Calculated properties

InGaZnO4 (amorphous, low density, 5.24 g/cm³), In atom (bonded to 6 O at 2.10 to 2.26 Å), melt-quench model no. 3, without defects
functional: HSE06 on r²SCAN geometries
remark: such values missed their lab check, which had only other elements; a learned potential made the glass; the sign means little, as η is near 1
quadrupole coupling C_Q of ¹¹⁵In: -158 MHz